With PBE0@PBE, we obtain for orthorhombic AlAsGa3P3 (Amm2) (uniaxial strain ∥ [100]: +2.4%, transverse dimensions constant) a calculated smallest direct gap of 2.514 eV.